Computed values

CdGaPS (space group R3m, #160) | GW (G0W0@r²SCAN) | calculated minimum vertical gap between the valence and conduction bands 2.29 eV | Z_VBM 0.77 | renormalisation factor Z at the conduction-band minimum 0.80 | calculated Eg^SOC 2.26 eV | calculated lowest direct energy gap with spin–orbit effects 2.26 eV
CsLiCeSe3 (space group P21/m) | DFT-HSE06 | calculated minimum vertical gap between the valence and conduction bands 1.96 eV | calculated Eg^SOC 1.71 eV | calculated lowest direct energy gap with spin–orbit effects 1.79 eV